First-principles data

With r2SCAN+rVV10, we obtain for Sc₃SbTe₃ (I4₁32) an E_f of -1.34 eV per atom.
Calculations on CuNb₄Te₂Se₆ (C2/m) with r²SCAN yield an E_f of -0.80 eV per atom.
With r²SCAN, we obtain for Zn2InPN4 (Pc) an E_f of -0.45 eV per atom.
With r²SCAN, we obtain for BiSb₇Te₁₂ (C2/m) an E_f of -0.15 eV per atom.
With r²SCAN, we obtain for MgCuSn (F-43m) an E_f of -0.19 eV per atom.
With HSE, we obtain for ThGeO₄ (I4₁/amd) an E_f of -2.90 eV per atom.
With r²SCAN, we obtain for MoSb₂ (C2/m) an E_f of 0.01 eV per atom.
Calculations on Cr₂Rh₂C (R-3m) with r²SCAN yield an E_f of -0.03 eV per atom.
Calculations on Mg(SCN)₂ (C2/c) with HSE yield an E_f of -0.17 eV per atom.
With r2SCAN+rVV10, we obtain for YAsTe₃ (P2₁/m) an E_f of -0.79 eV per atom.
Calculations on Zr3TlO (Cmcm) with r²SCAN yield an E_f of -1.23 eV per atom.
With r2SCAN+rVV10, we obtain for Sr₃Pb₂Bi₂Te₂S₆ (P-3m1) an E_f of -1.28 eV per atom.
Calculations on Mo3Al2Si4 (C2) with r²SCAN yield an E_f of -0.44 eV per atom.
With PBE0, we obtain for Ba₈Sr₂₃MnO₃₂ (Pmmm) an E_f of -2.66 eV per atom.
With r2SCAN+rVV10, we obtain for Rb2Ba6Sb5HO (I4/mcm) an E_f of -1.30 eV per atom.
Calculations on full-Heusler YPd₂Bi with r²SCAN yield an E_f of -0.76 eV per atom.
With r²SCAN, we obtain for PdCuZn₃ (Pnma) an E_f of -0.30 eV per atom.
With HSE, we obtain for Ca4Fe9O17 (C2) an E_f of -2.11 eV per atom.
Calculations on Cd₂ZnTe₂Se (Cmc2₁) with HSE06+D3 yield an E_f of -0.56 eV per atom.
With r2SCAN0, we obtain for Ca₇Mg₂₄ZnO₃₂ (Fmmm) an E_f of -2.92 eV per atom.
Measurements on SnO2 (P42/mnm) find a formation enthalpy of -580.7 kJ/mol (tetragonal, 298 K). Calculations on rutile SnO₂ (P4₂/mnm) with r2SCAN+U yield an E_f of -1.97 eV per atom.
As measured, Al2O3 (α, R-3c) has a formation enthalpy of -1675.7 kJ/mol. With r²SCAN, we obtain for θ-Al₂O₃ an E_f of -3.29 eV per atom.
Calculations on cubic CsSnBr₃ (Pm-3m) with r2SCAN+rVV10 yield an E_f of -1.35 eV per atom.
In experiments on ZnTiO3 (R-3), the formation enthalpy is -309.1 kcal/mol (298 K). Calculations on ilmenite-type ZnTiO3 (R-3) with r2SCAN+rVV10 yield an E_f of -2.71 eV per atom.
Calculations on InGeSe₃ (R-3) with HSE06+D3 yield an E_f of -0.50 eV per atom.
With r²SCAN, we obtain for HfTi₆Mn₂ (C2/m) an E_f of -0.05 eV per atom.
Calculations on La₂B₄O₉ (P-1) with r²SCAN yield an E_f of -3.09 eV per atom.
With r²SCAN, we obtain for La₇Os₄C₉ (C2/m) an E_f of -0.40 eV per atom.
Calculations on YHf₃N₄ (P6₃/mmc) with GGA-PBEsol yield an E_f of -1.89 eV per atom.
Calculations on Fe₂Co₃Ge (P-3m1) with r²SCAN yield an E_f of -0.21 eV per atom.
Calculations on PuIrGe₂ (Immm) with r²SCAN yield an E_f of -0.72 eV per atom.
Calculations on Ta₅Si₃B (P6₃/mcm) with r²SCAN yield an E_f of -0.68 eV per atom.